First-principles data

## Ti2TaAl5 (Pmm2, orthorhombic)
MACE-MPA-0 (machine-learned potential) results
formation energy: -0.35 eV per atom

## MgGa2SnO6 (R3, rhombohedral)
PBEsol results
formation energy: -2.03 eV per atom

## Nb6C2N (P312)
r2SCAN results
formation energy: -0.77 eV per atom

## Nb2Mo2CN3 (P3m1, trigonal)
LDA results
remark: doubtful: it includes the strain energy of another functional's geometry
formation energy: -0.95 eV per atom

## Sc2SbTe (P4/mmm, tetragonal)
PBEsol results
formation energy: -1.11 eV per atom

## HfTiAg4Al2 (P-6m2)
r2SCAN+SOC results
formation energy: -0.02 eV per atom

## Cs3AgTe (P6_3/m, hexagonal)
PBEsol results
formation energy: -0.56 eV per atom

## RhZnAl4 (I4_1/amd, tetragonal)
SevenNet-0 (machine-learned potential) results
formation energy: -0.43 eV per atom

## ZnCu7 (Fm-3m, cubic)
MS2 results
remark: doubtful: it includes the strain energy of another functional's geometry
formation energy: -0.04 eV per atom

## CaHgBr2 (R-3m, rhombohedral)
LDA results
formation energy: -1.64 eV per atom

## Mn2AlSi (P4/mmm, tetragonal)
RPA@PBEsol results
remark: doubtful: it includes the strain energy of another functional's geometry
formation energy: -0.24 eV per atom

## AlCu3 (P4/mmm, tetragonal)
r2SCAN results
formation energy: -0.19 eV per atom
experiment: AlCu3 (phase not stated): formation enthalpy = -16.8 kcal/mol (298 K)